hydroxylated wurtzite ZnO(0001), with 5.6 bridging OH per nm², reaction O-InMe(dmp)* + H2O → O-In(OH)(dmp)* + CH4 (co-reactant's ligand exchange; following O-H* + InMe2(dmp) → O-InMe(dmp)* + CH4; the grafted In is bonded to one O and one OH of the surface; dmp = 3-dimethylaminopropyl), 1.08 nm² cell
functional: r2SCAN+rVV10
remark: this method missed its lab check on barriers; a higher saddle may lie on the way; other bonds change too; the polar slab has an unscreened field; the reference surface relaxed to a lower form
activation energy from the adsorbed state: 1.44 eV
saddle-point energy relative to the separated reactants: 0.36 eV
Eb,rev referenced to the adsorbed products: 1.06 eV
effective energy barrier including the desorption step (largest climb from any state to any later state): 1.44 eV

H-covered GaN(000-1) surface, reaction Zn(C2H5)2(g) + H* → ZnC2H5* + C2H6(g) (exchange with a surface group; the molecule's C atom bonds to the surface group's H atom, and the rest of the molecule stays on the surface) at a surface N atom, H on three top atoms in four, 1.05 nm² cell
functional: ωB97M-V//r2SCAN+rVV10
remark: not checked against measurements
activation energy from the adsorbed state: 1.30 eV
saddle-point energy relative to the separated reactants: 0.00 eV
Eb,rev referenced to the adsorbed products: 1.19 eV
effective energy barrier including the desorption step (largest climb from any state to any later state): 1.30 eV

Cl/NH-terminated β-Si3N4(0001) (6.0 Cl/nm², 6.0 NH/nm²), etch step (*N)2(*NH)SiCl + HCl(g) + H2O(g) → (*N)2SiCl2···*NH2 + H2O(g) (HCl adding across the Si-N back bond (to *NH), with H2O as the proton's relay), 1.50 nm² cell
functional: HSE06-D3(BJ)//r2SCAN+rVV10 with a ωB97M-V cluster correction
remark: r2SCAN+rVV10 missed its lab check on barriers; a higher saddle may lie on the way; a lower path may exist
activation energy from the adsorbed state: 2.08 eV
relative TS energy (separated reactants = 0): 1.55 eV
reverse barrier height (from an intermediate state): 0.55 eV
overall Ea (max. rise from any state to a later one, incl. desorption): 2.33 eV

α-AlF3(01-12) with an added AlF3 monomer, ligand transfer F* + AlCl(CH3)2 → CH3* + AlFCl(CH3), which hands CH3 to the added Al atom (originally bonded to 5 F; already with 1 CH3 in place of as many F), 1.92 nm² cell
functional: HSE06-D3(BJ)//r2SCAN+rVV10
remark: r2SCAN+rVV10 missed its lab check on barriers; a higher saddle may lie on the way; a lower path may exist; the barrier may be largely the molecule's release from another site; the saddle covers only part of the step
activation energy from the adsorbed state: 1.65 eV
transition-state energy vs. reactants at infinite separation: -0.52 eV
reverse barrier height referenced to the adsorbed products: 2.00 eV
overall activation barrier including product desorption (maximum energy increase from any state to a subsequent one): 2.89 eV

amorphous HfAl2O5, reaction Hf-O + NH3 → Hf-NH2 + H-O of one molecule with one Hf-O bond, at one 3.89 Å bond picked for a low transition state, with the attacked Hf bonded to 6 O, and the leaving O to 1 Al and 2 Hf at angles of 64°, 67° and 134° to the bond
functional: r2SCAN+rVV10
remark: barely checked against measurements; a learned potential made the glass; other bonds change too; probably about 0.2 eV too low, to judge by coupled cluster on molecules; the search is unsure in glasses with a metal; the attacked bond doesn't fully break; a higher saddle may lie on the way
activation energy Ea from the lowest-energy pre-reaction state at the bond: 0.47 eV

mono-H-terminated Ge(111), one H per top-layer Ge, etch step (*Ge)3GeBr + HF(g) → (*Ge)2GeBrF + *GeH (HF breaking the Ge-Ge back bond), 1.25 nm² cell
functional: RPBE//r2SCAN+rVV10
remark: r2SCAN+rVV10 missed its lab check on barriers
activation energy from the adsorbed state: 2.41 eV
transition-state energy vs. reactants at infinite separation: 2.31 eV
energy barrier for the back reaction: 1.29 eV

otherwise H-terminated Si(001)-(2×1), reaction Sb(CH3)3(g) → Sb(CH3)2* + CH3* (dissociative adsorption) at neighbouring atoms of two dimers in one row (bare Si and bare Si), 2.36 nm² cell
functional: rev-vdW-DF2//r2SCAN+rVV10
remark: r2SCAN+rVV10 missed its lab check on barriers
activation energy from the adsorbed state: 1.23 eV
saddle-point energy relative to the separated reactants: -0.21 eV
activation energy for the back reaction: 2.77 eV

amorphous phase of Al2SiO5, reaction Al-O + NH3 → Al-NH2 + H-O of one molecule with one Al-O bond, at one 1.8 Å bond picked as typical, with the attacked Al bonded to 4 O, and the leaving O to 3 Al at angles of 123° and 127° to the bond
functional: r2SCAN on r2SCAN+rVV10 geometries
remark: barely checked against measurements; a learned potential made the glass; other bonds change too; probably about 0.2 eV too low, to judge by coupled cluster on molecules; the search is unsure in glasses with a metal; includes the molecule's move from another atom, where it may react more easily; the attacked bond doesn't fully break
activation energy Ea from the lowest-energy pre-reaction state at the bond: 0.88 eV

amorphous phase of SrTiO3, reaction Ti-O + H2 → Ti-H + H-O of one molecule with one Ti-O bond, at the bond with the lowest transition state found
functional: r2SCAN on r2SCAN+rVV10 geometries
remark: barely checked against measurements; a learned potential made the glass; probably about 0.2 eV too low, to judge by coupled cluster on molecules; the search is unsure in glasses with a metal; reducing the cations instead may be far more favourable; the attacked bond doesn't fully break; includes the molecule's move from another atom, where it may react more easily
activation energy Ea from the lowest-energy pre-reaction state at the bond: 0.43 eV

otherwise clean InSb(110), reaction Cl* + H* → HCl(g) (recombinative desorption) at two bonded surface atoms (In-Cl and Sb-H), 1.80 nm² cell
functional: r2SCAN+rVV10
remark: this method missed its lab check on barriers
barrier height: 1.11 eV
Eb,rev referenced to the adsorbed products: 0.58 eV

AlN(10-10), otherwise clean, reaction Cl* + H* → HCl(g) (recombinative desorption) at two top atoms that face each other across a trough (Al-Cl and N-H), 1.23 nm² cell
functional: r2SCAN+rVV10
remark: this method missed its lab check on barriers; no saddle was found
activation energy Ea: 3.30 eV

compacted SiO2 glass, reaction Si-O + HCl → Si-Cl + H-O of one molecule with one Si-O bond, at the bond with the lowest transition state found
functional: rev-vdW-DF2 on r2SCAN+rVV10 geometries
remark: barely checked against measurements; the glass is a bond-switching model; probably about 0.2 eV too low, to judge by coupled cluster on molecules; a higher saddle may lie on the way
activation energy Ea from the lowest-energy pre-reaction state at the bond: 0.61 eV